{"formula": "SiO2 on the polar planes of SiC (4H polytype)", "case": "interstitial C (charge 0; 2.2 Å into the amorphous SiO2 from the interface at the C face (000-1) of 4H-SiC; nearest its centre are C at 0.0 Å, O at 1.2 Å and Si at 1.9 Å) in a stack", "xc": "PBEsol on HSE06 geometries", "remark": "atoms' shifts narrowly missed their lab check; one small model of the interface; atoms move off their sites", "defect-induced initial-state O 1s core-level shift for one atom 1.2 Å from the defect center [eV]": 0.05, "initial-state Si 2p core-electron binding energy shift (ΔCEBE) induced by the defect on one atom lying 1.9 Å from its centre, the lower in value of 2 classes at that radius [eV]": -0.44, "defect-induced Si 2p BE shift without final-state effects (one atom 1.9 Å from the defect center, higher signed value of the 2 site types there) [eV]": -0.30, "initial-state O 1s core-electron binding energy shift (ΔCEBE) induced by the defect on one atom lying 2.5 Å from its centre, the lower in value of 2 classes at that radius [eV]": 0.12, "defect-induced O 1s BE shift without final-state effects (one atom 2.5 Å from the defect center, higher signed value of the 2 site types there) [eV]": 0.30, "initial-state contribution to the defect-induced O 1s binding-energy shift ΔEB, averaged over 2 atoms 3.0 Å from the defect center (algebraically lower of 2 distinct shifts at that distance) [eV]": 0.00}
{"formula": "hydroxylated wz-ZnO(0001) with 5.6 bridging OH per nm²", "case": "reaction O-H* + O-GaMe2* → (O)2GaMe* + CH4 (later ligand exchange; following O-H* + GaMe3 → O-GaMe2* + CH4; the grafted Ga is bonded to one O and one OH of the surface), surface supercell of 1.08 nm²", "xc": "r²SCAN+rVV10", "remark": "may be largely strain; the polar slab has an unscreened field", "Ga-O bond length of the newly formed bond in the product [Å]": 1.87}
{"formula": "gaseous YI2(OH)", "case": "name: hydroxodiiodoyttrium", "xc": "ωB97M-V without VV10//ωB97X-D3(BJ)", "magnitude of the dipole moment [D]": 3.08}
{"formula": "amorphous In-Ga-Zn oxide (In:Ga:Zn = 1:1:4)", "case": "O atom (bonded to 1 In and 3 Zn at 1.95 to 2.23 Å), defect-free, quenched sample 3", "xc": "LAK on r²SCAN geometries", "remark": "such values missed their lab check; a learned potential made the glass", "oxygen-17 quadrupolar coupling C_Q [MHz]": -1.97}
{"formula": "F/a-Al2O3 at 7.2 F atoms nm⁻²", "case": "surface Al atom (bonded to 2 F and O, and to F of the adsorbate; 0.1 Å above the adsorbate-free surface's top heavy atom) beside reacted SiF4 (split into F3Si (on Al, F and O) and F (on Al)), at a coverage of 0.90/nm²", "xc": "r²SCAN on r²SCAN+rVV10 geometries", "remark": "one small patch, and a learned potential made the glass; the surface is metastable, as it has a lower form; other products may be lower", "Bader effective charge of aluminum in the ground state [e]": 2.51, "Al Bader charge (core-hole state, incl. hole charge) [e]": 3.05}
{"formula": "amorphous Ta2O5 with a surface OH density of 4.7 nm⁻²", "case": "Cl atom (in Cl2HHfO; bonded to Hf; accepting an H bond from O; one of 2 alike) of the adsorbed product of the step O-HfCl3* + H2O → O-HfCl2(OH)* + HCl (earlier: HfCl4 binds at O-H and loses Cl as HCl), at a coverage of 0.79/nm²", "xc": "r²SCAN ΔSCF on r²SCAN+rVV10 geometries", "remark": "its lab check passed, but had no case like this; one small patch, and a learned potential made the glass; the surface is metastable, as it has a lower form; the product may have lower forms", "Cl 2p3/2 binding energy (referenced to the vacuum level of the adsorbate-free surface, calibrated to one measured line) [eV]": 203.07}
{"formula": "α-cristobalite SiO2(101) with 4.9 single silanols per nm²", "case": "band of the Hf-O stretch of OH bonded to Hf (mixed with the Hf-O stretch of O bonded to two Hf; skeletal bend at Hf bonded to five O; one mode per cell) at the reacting site after the step Hf-O-H* + HfCl4 → Hf-O-HfCl3* + HCl (earlier: HfCl4 binds at O-H and loses Cl as HCl, then H2O replaces the grafted group's Cl with OH, releasing HCl (three times)), 1.6 nm² cell", "xc": "r²SCAN+rVV10", "remark": "the product may have lower forms", "⟨d⟩ of the stretching bonds [Å]": 1.959, "bond-projected interatomic force constant in Cartesian coordinates [eV/Å²]": 20.3, "relative weight of the specified vibration in the band [%]": 49}
{"formula": "rocksalt-structured Ga0.75Sc0.25N with substitutional Y at a cation fraction of 8.33%", "case": "zero pressure, one Ga32Sc12Y4N48 SQS", "xc": "r²SCAN+rVV10", "mean net Bader charge of Ga [e]": 1.68, "mean net Bader charge of Sc [e]": 1.92, "mean net Bader charge of Y [e]": 2.00, "mean net Bader charge of N [e]": -1.77}
{"formula": "single rhenium adatom on suspended monolayer MoTe2 (1H polytype) without defects", "xc": "r²SCAN+rVV10", "remark": "this method missed its lab check", "energy at the most stable site relative to bulk Re [eV]": 2.88, "ΔETS for passing through the sheet (ref. bulk Re) [eV]": 6.49}
{"formula": "amorphous InGaZnO4 of low density (5.24 g/cm³)", "case": "Zn atom (bonded to 5 O; 3.09 Å from the defect) at interstitial H (charge -1; as a hydroxyl; nearest metals Zn at 2.7 Å, In at 2.8 Å, Ga at 2.8 Å, In at 3.0 Å and Zn at 3.1 Å)", "xc": "r2SCAN", "remark": "not checked against measurements; a learned potential made the glass; metals trap two of the electrons, and in HSE06 such forms are almost never as stable as charge +1; includes a lasting rearrangement of the glass; without the cell's charged background, about 0.2 eV higher per unit of positive charge; with the core hole its sign may differ", "Zn 1s BE shift (initial state only) vs. mean Zn BE of the defect-free film [eV]": 0.01, "defect-induced initial-state shift in the Zn 1s binding energy of the same atom [eV]": -0.04}
{"formula": "asymmetric Σ9 [1-10] tilt boundary in face-centred cubic aluminum with boundary plane (111) in one grain and (-1-15) in the other", "xc": "PBEsol", "remark": "not checked against measurements", "work of separation per unit area [J/m²]": 1.66}
{"formula": "W(110) with 8.0×10¹⁴ F/cm² on its terrace", "case": "etch step *WF4 + *F → WF5(g) (the W is an adatom, and takes F from the terrace), cell area 1.13 nm²", "xc": "rev-vdW-DF2//r²SCAN+rVV10", "remark": "not checked against measurements", "reaction energy with the products still adsorbed [eV]": 0.63}
{"formula": "the aqueous cleavage of the Si-O bond of Si(CH3)2F-OSiH3 (a cluster model of a low-k organosilicate) by HF", "case": "3 further explicit waters, etchant at 1 mol/L, associative path", "xc": "ωB97M-V/SMD//B3LYP-D4", "remark": "this method missed its lab check", "gas-phase electronic contribution to ΔG‡ at 25 °C [kJ/mol]": 48.9, "implicit solvation contribution to the free energy barrier at 25 °C [kJ/mol]": -31.2, "ZPE part of the Gibbs barrier (25 °C) [kJ/mol]": 1.7, "thermal enthalpy contribution to the Gibbs free energy of activation at 25 °C [kJ/mol]": 0.9, "-TΔS term in the Gibbs free energy barrier at 25 °C [kJ/mol]": 48.5}
{"formula": "an adatom of F on the S face on free-standing monolayer MoSSe (Janus 2H)", "xc": "HSE06", "most positive stable charge state [e]": 1, "most negative stable charge state [e]": -1}
{"formula": "non-crystalline In–Ga–Zn oxide with [In]:[Ga]:[Zn] = 5:1:6", "case": "O atom (neighbours Zn at 2.00 Å (which has 3 O), In at 2.11 Å (5 O), Zn at 2.17 Å (5 O), In at 2.31 Å (6 O); 2.94 Å from the defect) at an O vacancy (charge +1; the missing O was bonded to 4 Zn; nearest metals Zn at 1.8 Å, Zn at 1.8 Å, Zn at 1.9 Å, Zn at 2.1 Å and Ga at 3.4 Å)", "xc": "HSE06 on r²SCAN geometries", "remark": "not checked against measurements; a learned potential made the glass; it may ionize in a larger cell; this form is never the stable one in HSE06", "Fermi contact coupling A_iso of ¹⁷O [MHz]": -40.8, "smallest-magnitude principal component of the oxygen-17 hyperfine interaction [MHz]": -34.1, "principal ¹⁷O hyperfine coupling constant of intermediate magnitude [MHz]": -34.2, "largest-magnitude principal value of the ¹⁷O hyperfine tensor [MHz]": -54.2}
{"formula": "CH2CHCO adsorbate on Co(0001)", "xc": "RPBE//rev-vdW-DF2", "remark": "the same calculation in rev-vdW-DF2 missed its lab check", "formation energy taking CH4(g), H2O(g) and H2(g) as reference states [eV]": 4.72}